Calculated properties

The reaction In(Me2amd)2* + H(Me2amd)(g) → In(Me2amd)3* + H* (on O) (Me2amd = N,N'-dimethylacetamidinate) at a top In atom (originally bonded to 5 O) on bare bixbyite-type In2O3(111) (1.78 nm² surface cell) was studied in r2SCAN+rVV10 (remark: not checked against measurements; a state may be metastable), where its reaction energy of the ligand uptake step equals -1.34 eV. The removal of one surface atom as AlCl3(g) on NiAl(110) + 4.3 Cl/nm² (adsorbed on the bare surface) (0.92 nm² surface cell) was studied in r2SCAN+rVV10 (remark: not checked against measurements; an upper bound), where its ΔE_removal at the most favorable site found, with any ligands drawn from the surface equals 2.56 eV. Within DFT-PBEsol, the (001) twin boundary in β-Ga2O3 (remark: from thin grains and few k-points, so it can be tenths of an eV off; the two grains' band edges are offset, which narrows the gap) is found to have a highest occupied state energy referenced to the bulk valence-band maximum of -0.04 eV and a lowest unoccupied level with respect to the bulk conduction band bottom of 0.20 eV. Within PW6B95-D3(BJ)//ωB97X-D3(BJ), the gas-phase silylation MoO2Cl2 + SiHCl3 → MoO2(SiCl3)Cl + HCl (remark: not checked against measurements) is found to have an enthalpy of the singlet transition state relative to the separated reactants at 298 K of 169.8 kJ mol⁻¹.